Compound, Space group, Theory, Result
Sr2Cu2NpS5, C2/m, "r2SCAN with the gap of HSE06, with independent particles", Im(ñ) of the film at 193 nm 1.30; refractive index n of the film at 193 nm 2.31; film thickness required to reach an optical density of 3 at 193 nm 80 nm
SrAlTaO₅, C2/c, r2SCAN+rVV10, computed VBM–CBM gap 4.4 eV